Calculated properties

Q: What does r2SCAN+rVV10 give for a surface Zn atom (bonded to 3 O, and to Cl of the adsorbate; 0.8 Å below the adsorbate-free surface's top heavy atom; one of 2 alike) beside reacted Cl2 (split into Cl (on Zn) and Cl (on O and Zn)) on bare a-InGaZnO4 (coverage 0.86 × 10¹⁴ cm⁻²) (remark: one small patch, and a learned potential made the glass; other products may be lower)?
A: The shortest Zn–O bond length is 1.85 Å, the length of the longest zinc–oxygen bond is 2.02 Å and the bond length between surface Zn and adsorbate Cl is 2.28 Å.

Q: What does r2SCAN+rVV10 give for a surface Zn atom (bonded to 4 O; 1.3 Å below the adsorbate-free surface's top heavy atom; one of 2 alike) beside reacted EtOH (split into C2H5O (on Zn) and H (on O)) on hydroxylated wurtzite ZnO(0001) surface with 5.6 OH per nm² in bridge sites (coverage 0.92 × 10¹⁴ cm⁻²) (remark: the slab has an unscreened polarization field; other products may be lower)?
A: The shortest Zn–O bond length is 1.96 Å and the length of the longest zinc–oxygen bond is 2.10 Å.